Calculated properties

1. Cr3SBr7 (P3m1): r2SCAN+U+rVV10 magnetisation 0.38 T
2. Np1 O12 Sc6 (R-3): r2SCAN+U magnetisation 0.052 T
3. Na1 O6 Os1 Sr2 (P-1): DFT (r2SCAN) magnetisation 0.088 T, spin polarisation at Fermi level 100 %
4. Mn1 Ni1 O8 P2 (R3): r2SCAN+U magnetisation 0.14 T